{"formula": "NdAl2C2", "sg": "P-3m1", "xc": "r2SCAN meta-GGA", "formation energy [eV/atom]": -0.36}
{"formula": "RbCl (rubidium chloride)", "sg": "P63/mmc", "xc": "HSE06 hybrid DFT", "calculated band gap [eV]": 5.87, "experiment": "RbCl (Fm-3m): band gap = 8.3 eV"}
{"formula": "NaBaHgBi", "sg": "F-43m", "xc": "r²SCAN+rVV10", "volume [Å³/atom]": 32.9}
{"formula": "Ba3Lu2YInO9", "sg": "R3", "case": "temperature: 300", "xc": "HSE06 hybrid DFT", "lattice thermal conductivity in its best direction at 300 K by the Boltzmann equation in HSE06 [W/(m K)]": 1.90, "mean lattice thermal conductivity with one isotope of each element at 300 K by the Boltzmann equation in HSE06 [W/(m K)]": 1.77, "share of the heat-carrying phonons' scattering that is by four-phonon collisions at 300 K by the Boltzmann equation in HSE06 [%]": 12.2, "free path beyond which half of the heat is carried at 300 K by the Boltzmann equation in HSE06 [nm]": 32.7, "lattice thermal conductivity along a at 300 K by the Boltzmann equation in HSE06 [W/(m K)]": 1.71, "lattice thermal conductivity along b at 300 K by the Boltzmann equation in HSE06 [W/(m K)]": 1.71}
{"formula": "NiPd3Si4(011)", "sg": "P21/m", "case": "without spin polarization", "xc": "r2SCAN meta-GGA", "surface energy [J/m2]": 1.44}
{"formula": "wurtsalt ZnZrN2", "sg": "P3m1", "case": "temperature: 300", "xc": "r2SCAN meta-GGA", "lattice thermal conductivity along c at 300 K by the Boltzmann equation in r2SCAN [W/(m K)]": 7.12}
{"formula": "MgAl2GeAs4", "sg": "Pmn21", "xc": "r2SCAN meta-GGA", "shear modulus [GPa]": 36, "Young's modulus [GPa]": 91}
{"formula": "GeSiAs2", "sg": "R3m", "xc": "r²SCAN+rVV10", "volume [Å³/atom]": 23.5}
{"formula": "Y(O2)F(10-13)", "sg": "P-6m2", "xc": "r²SCAN+rVV10", "remark": "perhaps lowered by a distortion", "surface energy [J/m2]": 0.05}
{"formula": "Sr6Ca2YO9(01-12)", "sg": "R-3", "xc": "r²SCAN+rVV10", "surface energy [J/m2]": 0.86}
{"formula": "ScAlN2", "sg": "Pna21", "xc": "HSE06 hybrid DFT", "calculated band gap [eV]": 4.31}
{"formula": "RuBeSi", "sg": "P3212", "case": "temperature: 300", "xc": "Boltzmann equation in PET-MAD, on a structure that the potential relaxed and DFT didn't", "share of the lattice thermal conductivity that is tunnelling between modes at 300 K by the Boltzmann equation in a learned potential [%]": 1.22, "share of the heat-carrying phonons' scattering that is by four-phonon collisions at 300 K by the Boltzmann equation in a learned potential [%]": 2.6, "free path beyond which half of the heat is carried at 300 K by the Boltzmann equation in a learned potential [nm]": 51.0, "lattice thermal conductivity along a at 300 K by the Boltzmann equation in a learned potential [W/(m K)]": 16.11, "lattice thermal conductivity along b at 300 K by the Boltzmann equation in a learned potential [W/(m K)]": 16.11, "lattice thermal conductivity along c at 300 K by the Boltzmann equation in a learned potential [W/(m K)]": 17.48}
{"formula": "ScNb3O6", "sg": "P6322", "xc": "HSE06 hybrid DFT", "calculated band gap [eV]": 1.91}
{"formula": "TaV3O10", "sg": "P4/n", "xc": "r²SCAN+rVV10", "remark": "without LO-TO splitting", "highest zone-center phonon frequency [cm-1]": 1040}
{"formula": "Sc3ON(11-23)", "sg": "R-3", "xc": "r2SCAN meta-GGA", "surface energy [J/m2]": 1.16}
{"formula": "Bi4CuSnIr7Te3Se8", "sg": "R3", "xc": "r2SCAN meta-GGA", "volume [Å³/atom]": 21.1}
{"formula": "LiVMo2Se6", "sg": "P63/mcm", "case": "temperature: 300", "xc": "Boltzmann equation in PET-MAD, on a structure that the potential relaxed and DFT didn't", "share of the lattice thermal conductivity that is tunnelling between modes at 300 K by the Boltzmann equation in a learned potential [%]": 2.32, "share of the heat-carrying phonons' scattering that is by four-phonon collisions at 300 K by the Boltzmann equation in a learned potential [%]": 4.2, "free path beyond which half of the heat is carried at 300 K by the Boltzmann equation in a learned potential [nm]": 51.9, "lattice thermal conductivity along a at 300 K by the Boltzmann equation in a learned potential [W/(m K)]": 16.74, "lattice thermal conductivity along b at 300 K by the Boltzmann equation in a learned potential [W/(m K)]": 16.74, "lattice thermal conductivity along c at 300 K by the Boltzmann equation in a learned potential [W/(m K)]": 0.89}
{"formula": "PbSnS2", "sg": "Pmn21", "xc": "r²SCAN+rVV10", "density [g/cm³]": 6.38, "cohesive energy [eV/atom]": 3.77, "experiment": "PbSnS2 (teallite, Pnma): density = 6.36 g/cm³ (measured specific gravity)"}
{"formula": "(C2H6)(CH4)(HCl)2(PBrF2)", "sg": "P1", "xc": "r2SCAN meta-GGA", "electronic permittivity by r2SCAN": 2.23}
{"formula": "CaCdO2", "sg": "R-3m", "xc": "r2SCAN meta-GGA", "density [g/cm³]": 5.75, "energy above competing phases [meV/atom]": 1, "cohesive energy [eV/atom]": 4.46}
{"formula": "L12 ScGa3(110)", "sg": "Pm-3m", "xc": "r2SCAN meta-GGA", "work function [eV]": 4.14}
{"formula": "TlTiVO5", "sg": "P212121", "xc": "r²SCAN+U", "shear modulus [GPa]": 29, "Young's modulus [GPa]": 77}
{"formula": "Y2MoRu3", "sg": "P63/mmc", "xc": "a learned potential, on a structure that the potential relaxed and DFT didn't", "volume by a learned potential, on a structure that it relaxed and DFT didn't [Å³ per atom]": 17.95, "formation energy by a learned potential, on a structure that it relaxed and DFT didn't [eV per atom]": -0.258, "energy above rivals by a learned potential, on a structure that it relaxed and DFT didn't [meV per atom]": -2}
{"formula": "Mg23Sb3N3", "sg": "P4mm", "case": "wavelength: 800, thickness: 10", "xc": "r²SCAN, for the best-conducting or the mean polarisation", "remark": "above a zero of ε1 at 3.11 eV that is too damped to count", "energy of the lowest plasmon for the best-conducting or the mean polarisation [eV]": 13.49}
{"formula": "La2HPO2", "sg": "Cm", "xc": "r²SCAN+D4", "bulk modulus [GPa]": 94}
{"formula": "LiAg2VS4", "sg": "Pmn21", "xc": "r2SCAN meta-GGA", "shear modulus [GPa]": 11, "Young's modulus [GPa]": 30}
{"formula": "Ta2ReMn", "sg": "Fm-3m", "xc": "Meep, on r²SCAN", "wire-grid extinction ratio at 365 nm [dB]": 41.8, "wire-grid transmittance at 365 nm [%]": 64}
{"formula": "LiVS2 (lithium vanadium disulfide)", "sg": "P63/mmc", "case": "temperature: 300", "xc": "Boltzmann equation in r²SCAN", "mean width of the phonons, as a share of their frequency, in r2SCAN at 300 K [%]": 1.3, "share of the lattice thermal conductivity that is tunnelling between modes at 300 K by the Boltzmann equation in r2SCAN [%]": 1.94}
{"formula": "BaPt3Zn2", "sg": "P6/mmm", "xc": "optB86b-vdW", "formation energy [eV/atom]": -0.74}
{"formula": "MnPdPt2O6", "sg": "R3", "xc": "Boltzmann equation in r²SCAN+U", "remark": "without scattering by spins", "ratio of the best direction's lattice thermal conductivity to the worst's at 300 K by the Boltzmann equation in r2SCAN+U": 1.82, "lattice thermal conductivity in its worst direction at 300 K by the Boltzmann equation in r2SCAN+U [W/(m K)]": 9.60, "mean lattice thermal conductivity in r2SCAN+U at 300 K [W/(m K)]": 14.8}
{"formula": "Pb3Bi2Te6", "sg": "R-3m", "xc": "HSE06 hybrid DFT", "remark": "without spin-orbit coupling", "calculated band gap [eV]": 1.00}
{"formula": "AsTeSe2", "sg": "P1", "xc": "HSE06 with spin-orbit coupling where it matters, averaged at 300 K, over all directions", "mean hole mass in HSE06 [mₑ]": 0.63}